According to r²SCAN, an O atom (bonded to 1 In, 1 Ga and 1 Zn; 2.74 Å from the defect) at an O vacancy holding two H (charge +2; as one H on metal and a hydroxyl; the missing O was bonded to 1 Ga and 2 Zn; nearest metals Ga at 2.1 Å, Zn at 2.2 Å, Zn at 2.5 Å, Zn at 3.3 Å and Ga at 3.9 Å) in underdense amorphous InGaZnO4 of density 5.53 g/cm³ (remark: not checked against measurements; a learned potential made the glass; without the cell's charged background, about 0.2 eV higher per unit of positive charge; with the core hole its sign may differ) has a ΔEB(O 1s, initial state) with respect to the pristine-film O average of 0.11 eV and an initial-state ΔBE(O 1s) vs. the same atom without the defect of 0.37 eV.